FeGa2Te4 (P-42m), -3.6% axial strain along [001] at fixed cross-section; PBEsol (remark: not the ground state; without LO-TO splitting); maximum zone-center phonon frequency (no LO-TO splitting): 241 cm⁻¹
MgIn2S4 (P-42m), at the lattice parameters of MgIn2Se4; r²SCAN (remark: without LO-TO splitting); maximum zone-center phonon frequency (no LO-TO splitting): 295 cm⁻¹
Zr2Pt2GeSi (R3m); PET-OMat-S (machine-learned potential) (remark: without LO-TO splitting); maximum zone-center phonon frequency (no LO-TO splitting): 280 cm⁻¹
ZrCoNiSi2 (I-4m2), [001] axis strained uniaxially by +1%; r²SCAN (remark: without LO-TO splitting); maximum zone-center phonon frequency (no LO-TO splitting): 486 cm⁻¹